First-principles data

Within RPBE + transition-state theory with r2SCAN vibrations, V_Si on the Ir/Si-terminated (010) surface of MnP-type IrSi (bulk-truncated surface) (remark: the same calculation in r2SCAN missed its lab check on pure metals' adatoms; the perfect crystal would probably distort at 0 K; a lower path may exist; this ideal face wouldn't be stable in equilibrium; the crystal distorts easily, so it may depend on the cell; may not be converged with the cell's size) is found to have a log10 of the surface mass-transport diffusivity δD in cm³/s at 100 °C (along [100], stoichiometric crystal) of -30.8, a log10 of the surface mass-transport diffusivity δD in cm³/s at 300 °C (along [100], stoichiometric crystal) of -23.2 and a log10 of the surface mass-transport diffusivity δD in cm³/s at 400 °C (along [100], stoichiometric crystal) of -21.1.

Within PBEsol + transition-state theory with r2SCAN vibrations, the Si vacancy on Ni/Si-terminated fluorite NiSi2(331) (ideal cut, lowest-energy termination) (remark: the same calculation in r2SCAN missed its lab check on pure metals' adatoms; which defect holds an off-stoichiometry is unsure; this ideal face wouldn't be stable in equilibrium) is found to have a log10 of the surface mass-transport diffusivity δD in cm³/s at 100 °C (across [-110], stoichiometric crystal) of -43.9, a log10 of the surface mass-transport diffusivity δD in cm³/s at 300 °C (across [-110], stoichiometric crystal) of -31.3 and a log10 of the surface mass-transport diffusivity δD in cm³/s at 400 °C (across [-110], stoichiometric crystal) of -27.8.